Computed values

CaTa₂O₆ (calcium metatantalate) (space group P3̄1m) / r²SCANh / electronic part of the relative permittivity (εel) 3.80 / frequency of the lowest Γ-point optical mode -27 cm⁻¹ / highest Γ-point phonon frequency including LO–TO splitting 774 cm⁻¹